Calculated properties

With PBEsol+DMFT, we obtain for Co₂Pd₂Ni₅ (C2/m) a largest long-lived d-shell local moment in the paramagnetic state of 1.493 μ_B, a largest equal-time local magnetic moment of any d shell of 1.837 μ_B and a quasiparticle mass enhancement 1/Z of 3.223. With DFT-HSE06, we obtain for Ca substituting for Mg in MgZn2Te3 (P21) (1 in 4) a calculated maximum gap around the Fermi energy of 2.368 eV and a calculated ε(lowest unoccupied) − ε(highest occupied) of 2.368 eV. With vdW-DF3-opt2, we obtain for the PtPd₂Ag₆(100) surface (C2/m) (d_slab = 16.9 Å) (remark: doubtful: it includes the strain energy of another functional's geometry) a surface formation energy of 1.46 J/m². With DFT-r2SCAN, we obtain for YGe₂NbO₆ (Amm2) a calculated energy gap of 3.40 eV. Calculations on platinum substituting for iron (next to 8 Fe) in D03 Fe₃Ge (8.33% Pt doping) with TM yield a near-Fermi-level density of states (DOS, window half-width ≈ 0.4 eV) of 0.920 states/eV per atom, a spin polarization ratio near the Fermi energy of -28.51 %, a total magnetic moment per cell of 21.73 μ_B and a largest on-site spin moment of 2.472 μ_B. With DFT-HSE06, we obtain for the CsAuSe₂S(001) surface (C2/c) (d_slab = 14.1 Å) a surface formation energy of 0.06 J/m². With DFT-HSE06, we obtain for Fe₃RuGa₂ (P1) (remark: doubtful: it includes the strain energy of another functional's geometry) an E_form of -0.19 eV per atom. Calculations on arsenic substituting for germanium in Ca₃PdAl₃Ge₂ (P31m) (1 of 6 replaced) with SG4 yield a near-Fermi-level density of states (DOS, window half-width ≈ 0.4 eV) of 0.317 states/eV per atom. Calculations on bromine substituting for sulfur (site 2 of 4) in Nb₂MoVS₈ (P-6m2) (1 of 24 replaced) with MACE-MPA-0 (machine-learned potential) (remark: doubtful: it includes the strain energy of another functional's geometry) yield a ΔE_sub of 0.99 eV. With DFT-HSE06, we obtain for Cr4InAlC2 (P-6m2) a near-Fermi-level density of states (DOS, window half-width ≈ 0.2 eV) of 0.323 states/eV per atom. With DFT-PBEsol, we obtain for HfNbMn₂ (P4/mmm) an atomic volume of 14.5 Å³/atom. With DFT-HSE06, we obtain for the ordered PbS₀.₂Se₀.₄Te₀.₄(010) surface (I4mm) (d_slab = 9.3 Å) an E_vac − E_CBM of 3.56 eV.